DFT results

Formula & Symmetry & Method & Electron mean free path at 300 K [nm] \\
\hline
LuAlSi & Cmcm & phonons alone in r2SCAN, at 300 K & 14.4 \\
ZrNbGaC & P-6m2 & phonons alone in PBEsol, at 300 K & 5.7 \\
rocksalt LaTe & - & phonons alone in PBEsol, at 300 K & 6.1 \\
Ga2 I1 Sr2 & #166 & phonons alone in PBEsol, at 300 K & 6.0 \\